First-principles data

MnFeAl2 (space group P4/mmm), -1% uniaxial strain along [100] by PBE => density of states within about 0.2 eV of the Fermi energy 0.778 states/eV per atom, Fermi velocity averaged over the Fermi surface 2.692 10⁵ m/s, spin polarisation of the electronic states near the Fermi level -59.53 %, largest local spin magnetic moment μ_spin 2.221 Bohr magnetons
NbWTe4, sheet, +3% uniaxial strain in its plane, at right angles to a shortest lattice vector, other dimensions held by PBEsol => density of states within about 0.2 eV of the Fermi energy 0.709 states/eV per atom, E_strained − E_unstrained 7.640 meV atom⁻¹, σ2D (uniaxial, tensile positive) 2.346 N/m
LaPd2Ga3 (space group P6/mmm), biaxial ε∥ = +2.4%, (10-10) plane by LDA (VWN) => density of states within about 0.2 eV of the Fermi energy 0.411 states/eV per atom
HfZrN2 (space group P4/mmm), biaxial ε∥ = +1.6%, (001) plane by LDA => density of states within about 0.2 eV of the Fermi energy 0.317 states/eV per atom, Fermi velocity averaged over the Fermi surface 9.949 10⁵ m/s